Calculated properties

HfZrO4 (Pc), Al on Hf's site, net spin 1 μB at charge 0 and 0 μB at charge -1 | DFT-r2SCAN (remark: the same atoms are lower as another defect) | mass-weighted displacement ΔQ between the charge states (0/-1): 2.68 amu^½ Å | largest displacement of an atom between the charge states (0/-1): 0.18 Å